Calculations on α-NaFeO2-type potassium bismuth disulfide(112̄0) surface (8.3-Å-thick slab) with DFT-PBEsol yield an electron affinity of 2.43 eV. Calculations on a neutral Mo vacancy (site 1 of 2) in TaWMo2P4 (Amm2) (24-atom cell, from the pure elements) with DFT-PBEsol yield a formation energy of 2.34 eV. Calculations on Hf substituting for Sc (site 1 of 2) in Sc2GaAlO6 (R3) (1 in 8) with SevenNet-0 (machine-learned potential) yield a substitution energy of 0.09 eV. Calculations on TaTiV₂Si₈ (C222, orthorhombic) with DFT-r2SCAN yield a formation energy of -0.43 eV/atom. With DFT-PBE, we obtain for GaAl₂As₃(100) surface (I4̄m2, tetragonal) (8.0-Å-thick slab) (remark: doubtful: it includes the strain energy of another functional's geometry) a surface energy of 0.66 J/m2. With DFT-r2SCAN, we obtain for In₂GaSb₃(010) surface (Imm2, orthorhombic) (6.8-Å-thick slab) an electron affinity of 4.45 eV. With DFT-PBE, we obtain for the (010) surface of InAlSb2 (Cm) (5.7 Å film) (remark: doubtful) a density of states within about 0.2 eV of the Fermi level of 0.299 states/eV per atom. Calculations on Hg4Te3S (P-43m) with Stillinger-Weber (force field) yield a transverse speed of sound in a polycrystal of 1.405 km/s and an elastic Debye temperature of 149.1 K. Calculations on a neutral vacant Sc site in ScRuP (P6̄2m, hexagonal) (cell size N_atoms = 27) with DFT-PBEsol yield a mean outward shift of the defect site's first shell of neighbours of -0.011 Å and a largest shift of a host atom of 0.270 Å. Calculations on a Zn substitutional on Al (site 2 of 3) in D023 zirconium trialuminide (I4/mmm, tetragonal) (Zn doping level: 16.7%) with DFT-r2SCAN yield a density of states within about 0.4 eV of the Fermi level of 0.281 states/eV per atom. With DFT-PBEsol, we obtain for a Ta substitutional on Ti (site 1 of 2) in HfZrTi₂S₈ (Pm, monoclinic) (1 out of 4) a substitution energy of 0.96 eV. Calculations on ordered Mg₁.₅Zn₀.₅In (Amm2, orthorhombic) with DFT-r2SCAN yield a density of states within about 0.4 eV of the Fermi level of 0.361 states/eV per atom and an energy of mixing from MgIn and MgZn in the P-6m2 structure of 6.803 meV/atom.